DFT results

[r2SCAN+rVV10] PdSnTe4 [P2/m]: imaginary part of the interband dielectric function at 3 eV = 6.1, imaginary part of the interband dielectric function at 5 eV = 5.1
[r2SCAN meta-GGA] SrAgIn4 [Cmcm]: imaginary part of the interband dielectric function at 3 eV = 10, imaginary part of the interband dielectric function at 5 eV = 2.9
[r2SCAN meta-GGA] Sr2ZrPd3Sb4 [P-4m2]: imaginary part of the interband dielectric function at 3 eV = 11, imaginary part of the interband dielectric function at 5 eV = 8.6
[r2SCAN meta-GGA] Ac2Ag2In [Cmmm]: imaginary part of the interband dielectric function at 0.5 eV = 81, imaginary part of the interband dielectric function at 0.75 eV = 62, imaginary part of the interband dielectric function at 1 eV = 37, imaginary part of the interband dielectric function at 1.25 eV = 20, imaginary part of the interband dielectric function at 1.5 eV = 17, imaginary part of the interband dielectric function at 2 eV = 16